Within DFT-r2SCAN, La2Ir4CuGa3 (P-4m2) is found to have an imaginary part of the interband dielectric function at 3 eV of 14 and an imaginary part of the interband dielectric function at 5 eV of 6.8.
Sc3Ru3Ge2As (P-62m) was studied in DFT-r2SCAN, where its imaginary part of the interband dielectric function at 3 eV equals 22 and its imaginary part of the interband dielectric function at 5 eV equals 8.8.